DFT results

Q: What does r2SCAN give for CuHf₂Bi₃ (P4̄m2)?
A: The density is 12.32 g/cm³, the mean distance to the nearest neighbour is 2.953 Å, the lattice constant a is 4.025 Å, the lattice constant c is 8.717 Å and the mean distance from the Bi site to its first shell of neighbours is 2.999 Å.

Q: What does r2SCAN give for BaCaSe₆ (Amm2)?
A: The density is 4.304 g/cm³, the mean distance to the nearest neighbour is 2.562 Å, the lattice constant a is 5.744 Å, the lattice constant b is 8.245 Å, the lattice constant c is 10.61 Å and the mean distance from Ba to its 10 nearest neighbours is 3.352 Å.

Q: What does r2SCAN give for Ti₂InZn (P4/mmm)?
A: The density is 6.713 g/cm³, the mean distance to the nearest neighbour is 2.788 Å, the lattice constant a is 2.896 Å, the lattice constant c is 8.141 Å and the mean distance from the Zn site to its 12 nearest neighbours is 2.800 Å.

Q: What does r2SCAN give for Zr₄Ta₃TiGe₄ (I4̄2m)?
A: The density is 9.321 g/cm³, the mean distance to the nearest neighbour is 2.755 Å, the lattice constant a is 5.434 Å, the lattice constant c is 15.04 Å and the mean distance from the Ta site to its 8 nearest neighbours is 2.733 Å.